First-principles data

When cubic BiAuLi2 (space group F-43m, #216) is calculated with derived from the RPA on formation and cohesion (on PBEsol's orbitals), the ΔE_f per Li atom (RPA) is -0.90 eV. We ran DFT (r2SCAN) on orthorhombic Mn2ThGeC (space group Cmcm, #63) and found that its formation energy from the elements is -0.50 eV/atom.